Compound & System & Method & Remark & Ionization energy [eV] \\
\hline
PtS$_2$ & 2D form & rSCAN & - & 6.71 \\
CrSiTe$_3$ & 2D form & DFT-PBEsol & - & 4.92 \\
ordered ZrSe$_{1.5}$S$_{0.5}$ & 2D form & DFT-HSE06 & - & 6.27 \\
CdH2O2 & sheet & DFT (LDA) & - & 4.42 \\
Ge2PBr & sheet, +1% biaxial strain in its plane & DFT-PBEsol & - & 5.47 \\
BiSbTe3 & sheet & TPSS & - & 5.23 \\
WSe$_2$ & 2D form, biaxially strained in plane by -0.5% & HSE03 & - & 5.39 \\
InOCl & sheet, -1.2% biaxial strain in its plane & PBE+D3(BJ) & - & 7.62 \\
VReS₄ & atomically thin sheet, on the lattice of MoReS4 & DFT-r2SCAN & - & 5.71 \\
CdI$_2$ & 2D form, biaxially strained in plane by +2% & HSE06@PBE & - & 7.07 \\
ScAlO$_3$ & 2D form & HSEsol & doubtful & 9.15 \\
SnS2 & sheet, +3% biaxial strain in its plane & DFT-PBEsol & - & 7.02 \\
GaSe & sheet, +3% uniaxial strain in its plane, at right angles to a shortest lattice vector & PBE+SOC & - & 5.75 \\
PbTiBr$_6$ & 2D form & DFT-HSE06 & - & 7.16 \\
GeSe & 2D form, biaxially strained in plane by +1% & DFT-PBEsol & - & 4.44 \\
ordered Cd$_{0.75}$Zn$_{0.25}$F$_2$ & 2D form & RPBE & - & 8.20 \\
Bi$_3$SbTe$_6$ & 2D form & optB86b-vdW & - & 5.45 \\
HfZrS4 & sheet, +1.2% uniaxial strain along a shortest lattice vector & DFT (LDA) & - & 6.60 \\
ordered GaTe$_{0.25}$Se$_{0.25}$S$_{0.5}$ & 2D form & DFT-PBEsol & doubtful & 5.56 \\
PbSiCS & sheet & WC & doubtful & 4.46 \\
CdF$_2$ & 2D form, +1.6% uniaxial strain along the shortest lattice vector & DFT-PBE & - & 8.73 \\
ordered W$_{0.5}$Mo$_{0.5}$S$_2$ & 2D form & DFT-PBE & - & 5.85 \\
Bi$_3$SbS$_6$ & 2D form & DFT-r2SCAN & doubtful & 6.34 \\
InGa5Te6 & sheet, +1.2% biaxial strain in its plane & DFT-r2SCAN & - & 5.35 \\